Calculated properties

Cu$_{2}$InO$_{4}$Sc [P$\bar{3}$m1]; SevenNet-l3i5+D3(BJ) (machine-learned potential); K$_{0}$: 135 GPa
Sr3AlN3 [P63/m], (0001) surface, 10.7 Å film; PBEsol; average nearest-neighbour interatomic distance: 2.149 angstrom; vertical distance between the film's topmost and bottommost nuclei: 8.148 angstrom; shortest interatomic distance: 1.854 angstrom